DFT results

A Sn$_\text{In}$ center in Ni3Sn-type Ti$_{3}$In (1-in-6 replacement) was studied in r²SCAN, where its a equals 5.896 Å, its c lattice constant equals 4.767 Å, its doped-site bond distance d$_{avg}$, averaged over the 12 nearest neighbours equals 2.936 Å and its relative change in volume per atom equals -0.196 %.